At the r²SCAN level, Bi$_2$MgLa$_4$ in I-42d, No. 122 shows a formation energy from the elements of -0.68 eV atom⁻¹.